With HSE06 on r²SCAN+rVV10 geometries, we obtain for polar o-ZrO2 with 6.25% of the cations replaced by Lu and 1.56% of the O sites left vacant as compensation ((111) film, +2% biaxial strain, one Zr30Lu2O63 SQS, lowest-barrier unconstrained switching path found, 32 f.u.) (remark: not checked against measurements) a polarization switching barrier of 9.7 meV per formula unit.

With DFT (PBEsol), we obtain for polar o-HfO2 with 12.5% of the cations replaced by Sc and 3.12% of the O sites left vacant as compensation (ε = 0% (biaxial), (111) film, Hf28Sc4O62 SQS supercell, uniform P reversal, oxygen moving across the cation planes via a Pbcm structure) (remark: not checked against measurements) a polarization switching barrier of 156.6 meV per formula unit, an energy of the switched state relative to the initial state, with the dopant sites unchanged of 6.7 meV per formula unit and a spontaneous polarization P_s (half the switched charge along c) of 69.7 μC cm⁻².

Calculations on polar orthorhombic HfO2 with Ce substituting for 12.5% of the cations ((001) film, 0% biaxial strain, one Hf28Ce4O64 SQS, lowest-barrier unconstrained switching path found, 32 f.u.) with DFT-LDA (remark: not checked against measurements) yield a polarization switching barrier of 43.6 meV per formula unit.

With DFT (PBEsol), we obtain for polar orthorhombic (Pca21) HfO2 with Ho on 6.25% of the cation sites and compensating vacancies on 1.56% of the O sites (stress-free, one quasi-random Hf30Ho2O63 cell, lowest unconstrained path found for polarization reversal in 32 formula units) (remark: not checked against measurements) a polarization switching barrier of 50.3 meV per formula unit.

With HSE06 on r²SCAN+rVV10 geometries, we obtain for HfO2 (polar orthorhombic, No. 29) doped with Ca and Nb on 3.12% and 6.25% of the cation sites respectively (0 GPa, one Hf29Nb2CaO64 quasirandom supercell, spatially uniform +P to −P switching, tetragonal pathway) (remark: not checked against measurements) a polarization switching barrier of 63.4 meV per formula unit.

With DFT-LDA, we obtain for polar o-HfO2 with 6.25% of the cations replaced by Er and 1.56% of the O sites left vacant as compensation (ε = -2% (biaxial), (111) film, Hf30Er2O63 SQS supercell, uniform P reversal, oxygen moving across the cation planes via a Pbcm structure) (remark: not checked against measurements) a polarization switching barrier of 149.6 meV per formula unit, an energy of the switched state relative to the initial state, with the dopant sites unchanged of 8.4 meV per formula unit and a spontaneous polarization P_s (half the switched charge along c) of 66.0 μC cm⁻².

Calculations on wurtzite ZnS doped with 8.33% Ca on the cation sites (cell relaxed to zero stress, single Zn44Ca4S48 SQS, all units switched together via the layered hexagonal phase) with r2SCAN meta-GGA (remark: not checked against measurements) yield a polarization switching barrier of 288.4 meV per formula unit, an energy of the switched state relative to the initial state, with the dopant sites unchanged of -0.2 meV per formula unit and a spontaneous polarization P_s (half the switched charge along c) of 60.2 μC cm⁻².

With DFT (PBEsol), we obtain for ZrO2 (polar orthorhombic, No. 29) doped with Ca and W on 3.12% and 3.12% of the cation sites respectively (stress-free, one SQS (Zr30CaWO64), homogeneous switching, polar layers become spacers and spacers become polar) (remark: not checked against measurements) a polarization switching barrier of 33.8 meV per formula unit, an energy of the switched state relative to the initial state, with the dopant sites unchanged of 0.0 meV per formula unit and a spontaneous polarization P_s (half the switched charge along c) of 53.5 μC cm⁻².

With r²SCAN+rVV10, we obtain for wurtzite GaN co-doped with Sr (16.7% of cation sites) and Ge (16.7% of cation sites) (zero external stress, single Ga32Sr8Ge8N48 SQS cell, lowest-lying free (unconstrained) switching path found, 48-f.u. cell) (remark: not checked against measurements) a polarization switching barrier of 73.8 meV per formula unit.

With r²SCAN+rVV10, we obtain for polar orthorhombic (Pca21) HfO2 with La on 6.25% of the cation sites and compensating vacancies on 1.56% of the O sites ((111) film at -2% biaxial strain, one quasi-random Hf30La2O63 cell, uniform polarization reversal with oxygen crossing the cation planes, through Pbcm) (remark: not checked against measurements) a polarization switching barrier of 141.1 meV per formula unit, an energy of the switched state relative to the initial state, with the dopant sites unchanged of 11.3 meV per formula unit, a spontaneous polarization P_s (half the switched charge along c) of 64.3 μC cm⁻² and a spontaneous polarization P_s perpendicular to the film plane of 38.3 μC cm⁻².

Calculations on ZrO2 (polar orthorhombic, No. 29) doped with Sc and Mo on 12.5% and 6.25% of the cation sites respectively (0 GPa, one Zr26Sc4Mo2O64 quasirandom supercell, spatially uniform +P to −P switching, tetragonal pathway) with DFT (PBEsol) (remark: not checked against measurements) yield a polarization switching barrier of 22.3 meV per formula unit, an energy of the switched state relative to the initial state, with the dopant sites unchanged of 1.7 meV per formula unit and a spontaneous polarization P_s (half the switched charge along c) of 49.9 μC cm⁻².

Calculations on polar orthorhombic (Pca21) Hf0.5Zr0.5O2 with Gd on 12.5% of the cation sites and F on 6.25% of the anion sites (stress-free, one quasi-random Hf14Zr14Gd4O60F4 cell, uniform polarization reversal with the polar and spacer layers swapping roles) with r2SCAN meta-GGA (remark: not checked against measurements) yield a polarization switching barrier of 75.0 meV per formula unit, an energy of the switched state relative to the initial state, with the dopant sites unchanged of 54.4 meV per formula unit and a spontaneous polarization P_s (half the switched charge along c) of 46.0 μC cm⁻².

With r²SCAN+rVV10, we obtain for polar orthorhombic (Pca21) HfO2 with Sr on 6.25% of the cation sites and Mo on 6.25% of the cation sites (stress-free, one quasi-random Hf28Sr2Mo2O64 cell, uniform polarization reversal with the polar and spacer layers swapping roles) (remark: not checked against measurements) a polarization switching barrier of 35.5 meV per formula unit, an energy of the switched state relative to the initial state, with the dopant sites unchanged of -6.5 meV per formula unit and a spontaneous polarization P_s (half the switched charge along c) of 52.6 μC cm⁻².

With DFT (PBEsol), we obtain for polar o-Hf0.5Zr0.5O2 with 12.5% of the cations replaced by Ga and 3.12% of the O sites left vacant as compensation ((001) film, -2% biaxial strain, one Hf14Zr14Ga4O62 SQS, lowest-barrier unconstrained switching path found, 32 f.u.) (remark: not checked against measurements; may be too low) a polarization switching barrier of 29.2 meV per formula unit.

With r²SCAN+rVV10, we obtain for wurtzite AlN co-doped with Ga (4.17% of cation sites) and Lu (4.17% of cation sites) (zero external stress, single Al44Ga2Lu2N48 SQS cell, lowest-lying free (unconstrained) switching path found, 48-f.u. cell) (remark: not checked against measurements) a polarization switching barrier of 88.4 meV per formula unit.

Calculations on cation-substituted wurtzite AlN with 12.5 Mg and 12.5 Zr atoms per 100 cation sites and the dopants filling whole columns normal to the basal plane (no applied stress, Al36Mg6Zr6N48 supercell, polarization reversed uniformly by way of the layered hexagonal phase) with r2SCAN meta-GGA (remark: not checked against measurements) yield a polarization switching barrier of 163.2 meV per formula unit, an energy of the switched state relative to the initial state, with the dopant sites unchanged of 4.2 meV per formula unit and a spontaneous polarization P_s (half the switched charge along c) of 115.2 μC cm⁻².

Calculations on wurtzite Al0.75Sc0.25N with Hf on 6.25% of the cation sites and compensating vacancies on 2.08% of the cation sites ((0001) film at -1% biaxial strain, one quasi-random Al32Sc12Hf3N48 cell, lowest unconstrained path found for polarization reversal in 48 formula units) with DFT (PBEsol) (remark: not checked against measurements) yield a polarization switching barrier of 60.9 meV per formula unit.

With DFT (PBEsol), we obtain for ferroelectric orthorhombic (Pca2_1) HfO2 with 3.12% uncompensated oxygen vacancies (per O site) ((111) thin film, ε_biaxial = +2%, Hf32O62 supercell, coherent switching via Pbcm with oxygen passing through the cation layers) (remark: not checked against measurements) a polarization switching barrier of 168.4 meV per formula unit, an energy of the switched state relative to the initial state, with the dopant sites unchanged of 0.0 meV per formula unit and a spontaneous polarization P_s (half the switched charge along c) of 69.7 μC cm⁻².

Calculations on polar o-Hf0.5Zr0.5O2 with 6.25% of the cations replaced by Er and 1.56% of the O sites left vacant as compensation ((111)-oriented film at -2% epitaxial strain, biaxial, one Hf15Zr15Er2O63 special quasirandom structure, uniform switching in which polar layers become spacers and vice versa) with r2SCAN meta-GGA (remark: not checked against measurements) yield a polarization switching barrier of 43.6 meV per formula unit, an energy of the switched state relative to the initial state, with the dopant sites unchanged of 18.4 meV per formula unit and a spontaneous polarization P_s (half the switched charge along c) of 51.1 μC cm⁻².

Calculations on polar orthorhombic (Pca21) ZrO2 ((101) film at -3% biaxial strain, uniform polarization reversal with the polar and spacer layers swapping roles) with DFT-LDA (remark: not checked against measurements) yield a polarization switching barrier of 34.4 meV per formula unit and a spontaneous polarization P_s (half the switched charge along c) of 63.3 μC cm⁻².

Calculations on polar orthorhombic (Pca21) HfO2 with La on 12.5% of the cation sites and compensating vacancies on 3.12% of the O sites ((111) film at 0% biaxial strain, one quasi-random Hf28La4O62 cell, uniform polarization reversal with oxygen crossing the cation planes, through Pbcm) with HSE06 on r²SCAN+rVV10 geometries (remark: not checked against measurements; includes an atom's hop to another site) yield a polarization switching barrier of 203.7 meV per formula unit.

With DFT (PBEsol), we obtain for polar orthorhombic (Pca21) Hf0.25Zr0.75O2 with Sc on 12.5% of the cation sites and compensating vacancies on 3.12% of the O sites (stress-free, one quasi-random Zr21Hf7Sc4O62 cell, uniform polarization reversal with oxygen crossing the cation planes, through Pbcm) (remark: not checked against measurements) a polarization switching barrier of 168.9 meV per formula unit, an energy of the switched state relative to the initial state, with the dopant sites unchanged of 12.6 meV per formula unit and a spontaneous polarization P_s (half the switched charge along c) of 73.1 μC cm⁻².

With DFT-LDA, we obtain for wurtzite AlN co-doped with Be (16.7% of cation sites) and Ti (16.7% of cation sites) (cell relaxed to zero stress, single Al32Be8Ti8N48 SQS, all units switched together via the layered hexagonal phase) (remark: not checked against measurements) a polarization switching barrier of 98.7 meV per formula unit, an energy of the switched state relative to the initial state, with the dopant sites unchanged of 0.4 meV per formula unit and a spontaneous polarization P_s (half the switched charge along c) of 128.4 μC cm⁻².

With DFT-LDA, we obtain for HfO2 (polar orthorhombic, No. 29) doped with Ba and Nb on 3.12% and 6.25% of the cation sites respectively (stress-free, one SQS (Hf29Nb2BaO64), homogeneous switching, polar layers become spacers and spacers become polar) (remark: not checked against measurements; the band's highest image may be no saddle; another path to the same state is lower) a polarization switching barrier of 114.1 meV per formula unit.

Calculations on wurtzite AlN co-doped with Mg (16.7% of cation sites) and Ti (16.7% of cation sites) ((0001) film, -2% biaxial strain, one Al32Mg8Ti8N48 SQS, lowest-barrier unconstrained switching path found, 48 f.u.) with r²SCAN+rVV10 (remark: not checked against measurements) yield a polarization switching barrier of 79.6 meV per formula unit.

With HSE06 on r²SCAN+rVV10 geometries, we obtain for wurtzite Al0.67Sc0.33N doped with 16.7% Y on the cation sites ((0001) epitaxial film, biaxial strain of +1%, alloy modelled by one Al24Sc16Y8N48 SQS, spatially uniform P reversal passing through hexagonal BN-like layers) (remark: not checked against measurements) a polarization switching barrier of 128.9 meV per formula unit.

Calculations on polar o-Hf0.5Zr0.5O2 with 3.12% of the cations replaced by Be and 1.56% of the O sites left vacant as compensation (film orientation (001), biaxial strain 0%, one Zr16Hf15BeO63 SQS, switching path: uniform, via tetragonal) with r2SCAN meta-GGA (remark: not checked against measurements; the tetragonal structure is distorted) yield a polarization switching barrier of 40.9 meV per formula unit, an energy of the switched state relative to the initial state, with the dopant sites unchanged of 18.0 meV per formula unit and a spontaneous polarization P_s (half the switched charge along c) of 43.8 μC cm⁻².

With DFT (PBEsol), we obtain for polar o-Hf0.5Zr0.5O2 with 3.12% of the cations replaced by Ba and 1.56% of the O sites left vacant as compensation ((001) film, -1% biaxial strain, one Zr16Hf15BaO63 SQS, lowest-barrier unconstrained switching path found, 32 f.u.) (remark: not checked against measurements) a polarization switching barrier of 30.9 meV per formula unit.

Calculations on polar orthorhombic (Pca21) HfO2 with N on 3.12% of the anion sites and compensating vacancies on 1.56% of the O sites ((001) film at 0% biaxial strain, Hf32O61N2 cell, uniform polarization reversal through the tetragonal structure) with DFT (PBEsol) (remark: not checked against measurements) yield a polarization switching barrier of 71.0 meV per formula unit, an energy of the switched state relative to the initial state, with the dopant sites unchanged of 13.4 meV per formula unit and a spontaneous polarization P_s (half the switched charge along c) of 50.5 μC cm⁻².

With DFT (PBEsol), we obtain for polar o-HfO2 with 3.12% of the cations replaced by Be and 1.56% of the O sites left vacant as compensation ((001)-oriented film at +2% epitaxial strain, biaxial, one Hf31BeO63 special quasirandom structure, uniform switching in which polar layers become spacers and vice versa) (remark: not checked against measurements) a polarization switching barrier of 26.7 meV per formula unit, an energy of the switched state relative to the initial state, with the dopant sites unchanged of 6.0 meV per formula unit and a spontaneous polarization P_s (half the switched charge along c) of 40.8 μC cm⁻².

Calculations on wurtzite ZnO with Li on 4.17% of the cation sites and Al on 4.17% of the cation sites (stress-free, one quasi-random Zn44Li2Al2O48 cell, lowest unconstrained path found for polarization reversal in 48 formula units) with DFT (PBEsol) (remark: not checked against measurements) yield a polarization switching barrier of 54.0 meV per formula unit.

With DFT (PBEsol), we obtain for AlN (wurtzite), Hf content 6.25% of cation sites, compensating cation vacancies 2.08% of cation sites ((0001) film, 0% biaxial strain, one Al44Hf3N48 SQS, lowest-barrier unconstrained switching path found, 48 f.u.) (remark: not checked against measurements) a polarization switching barrier of 78.5 meV per formula unit.